Simulation summary

BCoNZr (P4/nmm, No. 129); r2SCAN meta-GGA; E_f: -1.07 eV atom⁻¹
CoGeLi2 (F-43m, No. 216); r2SCAN meta-GGA; E_f: -0.17 eV atom⁻¹
GaGe2LiO6 (R3, No. 146); HSE06 hybrid DFT; E_f: -1.84 eV atom⁻¹
Cs4GeSi2Te6 (P1, No. 1); r2SCAN meta-GGA; E_f: -0.75 eV atom⁻¹
potassium tetrachloroiodate(III) (I4/mcm, No. 140); r2SCAN+rVV10; E_f: -1.05 eV atom⁻¹; vs expt.: KICl4 (monoclinic, H0_10, P21/c): formation enthalpy = -570 kJ/mol, or -0.985 eV/atom (298 K)
Cd2Hg (Cmmm, No. 65); r2SCAN meta-GGA; E_f: 0.01 eV atom⁻¹
As2Rb2Zr (I-42d, No. 122); r2SCAN+rVV10; E_f: -0.77 eV atom⁻¹
CuScTe2 (P2/m); HSE06+D3; E_f: -0.94 eV atom⁻¹